Computed values

IrRhPt10 in C2/m, +3% biaxial strain in the (001) plane by PET-MAD-S 1.6 (machine-learned potential) (remark: without LO-TO splitting) → top optical phonon 187 cm-1
Ga2AlP3 in P63mc by r²SCAN (remark: without LO-TO splitting) → top optical phonon 470 cm-1
In3Al2P3As2 in Imm2 by r²SCAN (remark: without LO-TO splitting) → top optical phonon 416 cm-1
TiAgZn2 in Fm-3m, on the lattice of ZrAgZn2 by LDA (remark: without LO-TO splitting) → top optical phonon 220 cm-1
Cs2K2OAt2 in I4/mmm, on the lattice of Cs2Rb2OAt2 by SG4 (remark: without LO-TO splitting) → top optical phonon 278 cm-1
Sc2SnSe4 in Fd-3m by r²SCAN (remark: without LO-TO splitting) → top optical phonon 272 cm-1
In2TeS in Pmn21, +1% uniaxial strain along [001] by PBEsol (remark: doubtful: it relaxed to a cell whose proportions differ from the given one's by over 8%; without LO-TO splitting) → top optical phonon 276 cm-1
SrGa3Al4 in P4/mmm by HSE12 (remark: without LO-TO splitting) → top optical phonon 329 cm-1
Mg2AlGa3O8 in R-3m, +1.5% shear strain between [11-20] and [1-100] by PBEsol (remark: without LO-TO splitting) → top optical phonon 693 cm-1
InGa2Al3Sb6 in P3m1, at 1 GPa by HSE06 (remark: without LO-TO splitting) → top optical phonon 339 cm-1
Ti4PAsBiSb in P2/m by HSE06 (remark: without LO-TO splitting) → top optical phonon 468 cm-1
GaOF in R3m, at 6 GPa by r2SCAN+D3(BJ) (remark: without LO-TO splitting) → top optical phonon 601 cm-1
CaZrSb2 in R3m by PBEsol (remark: without LO-TO splitting) → top optical phonon 198 cm-1
BaMgSiSn2 in I-4m2, on the lattice of BaMgGaSn2 by HSE06 (remark: without LO-TO splitting) → top optical phonon 229 cm-1
HfZrZnIn in I4/mmm, at 15 GPa by HSE06 (remark: without LO-TO splitting) → top optical phonon 244 cm-1
Ca3PBr3 in Pm-3m, -1.5% uniaxial strain along [001] by r2SCAN+D3(BJ) (remark: without LO-TO splitting) → top optical phonon 259 cm-1
Ga4NP3 in Pmm2 by HSE06 (remark: without LO-TO splitting) → top optical phonon 567 cm-1
CdBeSSe in P3m1 by PBEsol (remark: without LO-TO splitting) → top optical phonon 604 cm-1
YLu3Zr2P6 in Amm2 by PBEsol (remark: without LO-TO splitting) → top optical phonon 351 cm-1
Tl2PdCl3Br in Amm2 by PBEsol (remark: without LO-TO splitting) → top optical phonon 328 cm-1
Hf2SnGeO8 in Cmm2 by r²SCAN (remark: without LO-TO splitting) → top optical phonon 803 cm-1
CaHfSiO5 in C2/c by PBEsol (remark: without LO-TO splitting) → top optical phonon 961 cm-1
Sr3PtO4 in I4/mmm, on the lattice of Ba3PtO4 by r²SCAN (remark: without LO-TO splitting) → top optical phonon 568 cm-1
Ni2Cl5F3 in Cm, on the lattice of Pd2Cl5F3 by PBEsol (remark: without LO-TO splitting) → top optical phonon 629 cm-1